Simulation summary

crystal & space group & functional & computed band gap E$_g$ [eV] \\
\hline
Ag$_5$Pd$_5$Mg$_2$ & No. 12 & vdW-DF-C09 & 0.00 \\
Sr3LaIn4 & P4/mmm & r2SCAN+SOC & 0.00 \\